DFT results

According to r2SCAN+rVV10//rev-vdW-DF2, the reaction Ni(EtCp)2* → Ni(EtCp)* + (EtCp)* on Ni/Si-terminated NiSi(111) precovered with 1.3 (EtCp) per nm² (periodic surface cell of 1.54 square nanometres) (remark: the same calculation in rev-vdW-DF2 missed its lab check on clean surfaces' barriers; DFT didn't follow the whole path) has an E_a from the adsorbed reactant of 1.13 eV and a reverse activation energy relative to the separately adsorbed products of 3.80 eV.